| formula | symmetry | case | method | remark | result |
|---|---|---|---|---|---|
| orthorhombic SnGe8Pb3 | Pmm2, orthorhombic | - | DFT-LDA | - | cell volume per atom 27.6 Å^3/atom |
| tetragonal Ba2CoAuN | P4/mmm, tetragonal | at 1.5 GPa | PBEsol+DMFT | - | maximum dynamically screened moment of a d shell in the paramagnetic state 0.978 μB; maximum equal-time d-shell moment 1.747 μB; QP mass enhancement 2.432 |
| InGaAl4N4P2 | Cm | - | SevenNet-l3i5 (machine-learned potential) | - | polycrystalline longitudinal sound velocity 6.179 km s⁻¹; polycrystalline shear wave velocity 3.155 km s⁻¹; θD^el 432.2 K |
| tetragonal La5YAu4In2 | I4mm, tetragonal | - | r2SCAN meta-GGA | - | ΔHf -0.77 eV atom⁻¹ |
| cubic Co2GaGe | Fm-3m, cubic | - | DFT (PBEsol) | - | ΔHf -0.23 eV atom⁻¹ |
| double perovskite Ba2HoSbO6 | - | - | r²SCAN+SOC | not the ground state | calculated electronic band gap 0.49 eV |
| rhombohedral GeSi5C6 | R3, rhombohedral | - | DFT (PBEsol) | - | ΔHf -0.16 eV atom⁻¹ |
| CdAgCu | I4mm | - | r²SCAN+D3(BJ)-ATM | - | ρλ along the c-axis 9.367 10⁻¹⁶ Ω m² |
| cubic NaBaBi | F-43m, cubic | - | DFT (PBEsol) | - | ΔHf -0.71 eV atom⁻¹ |
| monoclinic Hg2C2P3N | P21, monoclinic | - | HSE06 hybrid DFT | - | calculated electronic band gap 1.68 eV |
| orthorhombic Li2MgCdBiSb | Pmm2, orthorhombic | - | AM05 | doubtful: the gap is so narrow that the bands may be inverted | direction-averaged hole mass mh (harmonic mean) 0.065 m₀ |
| Hf3Si2 | P4/mbm | -3% biaxial strain in the (110) plane | MACE-MPA-0 (machine-learned potential) | without LO-TO splitting | highest Γ-point phonon frequency 400 1/cm |